According to GGA-PBEsol, the tetragonal SrHfO3(100) surface (space group I4/mcm) (film 8.6 angstroms in thickness) has an ionisation energy of 5.98 eV.
According to rev-vdW-DF2, the In2GaP2As(010) surface (space group Imm2) (film 18.4 angstroms in thickness) (remark: doubtful: it includes the strain energy of another functional's geometry) has an E_surf of 0.77 J m-2.
According to GGA-PBEsol, a neutral v_Ni center in Cu3Au-type NiPt3 (cell size N_atoms = 32) has a mean outward relaxation of the nearest neighbours around the defect of -0.024 Å and a max. displacement of host atoms of 0.024 Å.
At the DFT-LDA level, In2TeSe (space group P4/mmm) shows a θ_D from elastic constants of 215.4 K.
At the GGA-PBE level, the NiAg(11-20) surface (space group P-6m2) (film 5.5 angstroms in thickness) shows a density of states within about 0.2 eV of the Fermi energy of 1.205 states/eV per atom and a maximum local spin moment of 0.531 μ_B.
At the r2SCAN+rVV10 level, a neutral Mo_V center in VMoN2 (space group P-3m1) (cell size N_atoms = 36) shows a density of states within about 0.4 eV of the Fermi energy of 0.440 states/eV per atom.
According to DFT-LDA, a sheet of tolbachite (CuCl2) (space group C2/m) (1 layer) has a net magnetic moment μ of 0.00 μB/atom.
According to LAK, Si2CGe (space group I-42d) has a calculated largest eigenvalue gap in the neighborhood of the Fermi level of 1.044 eV and a calculated E_LUMO − E_HOMO of 1.044 eV.